Simulation summary

Co₂Mn₃O₈ (Pmn2₁, No. 31), transition: Curie
functional: r²SCAN+U fit to orders, Monte Carlo
Curie temperature from energy mapping: 158 K